Calculated properties

C16H12CdN2O8 (P2/c) by r2SCAN+rVV10 → modulus of hydrostatic compression 12.5 GPa